{"formula": "Sb₃Te₂S₂", "sg": "No. 12", "xc": "r2SCAN+rVV10", "net spin moment [μB/atom]": 0.0}
{"formula": "MnRu₂Ge", "sg": "No. 225", "xc": "DFT-r2SCAN", "net spin moment [μB/atom]": 0.0}
{"formula": "Pa₅Tl₄O₁₅", "sg": "No. 123", "xc": "DFT-r2SCAN", "net spin moment [μB/atom]": 0.0}
{"formula": "Cs2BaSc9Hf6N18", "sg": "P-31m", "xc": "DFT-r2SCAN", "net spin moment [μB/atom]": 0.0}
{"formula": "NaBeSb", "sg": "P63/mmc", "xc": "r2SCAN+rVV10", "net spin moment [μB/atom]": 0.0}
{"formula": "CuGa3TeS4", "sg": "P1", "xc": "DFT-r2SCAN", "net spin moment [μB/atom]": 0.0}
{"formula": "PaLiO₃", "sg": "No. 148", "xc": "r2SCAN+rVV10", "net spin moment [μB/atom]": 0.0}
{"formula": "WMgSiO₆", "sg": "No. 149", "xc": "DFT-r2SCAN", "net spin moment [μB/atom]": 0.0}
{"formula": "Nb2O", "sg": "P-31m", "xc": "DFT-r2SCAN", "net spin moment [μB/atom]": 0.0}
{"formula": "Ru₄TaHfSc₂", "sg": "No. 166", "xc": "DFT-r2SCAN", "net spin moment [μB/atom]": 0.0}
{"formula": "BaK₂O₂", "sg": "No. 164", "xc": "DFT (LDA)", "net spin moment [μB/atom]": 0.0}
{"formula": "SnHgAg₂SeS₃", "sg": "No. 8", "xc": "r2SCAN+rVV10", "net spin moment [μB/atom]": 0.0}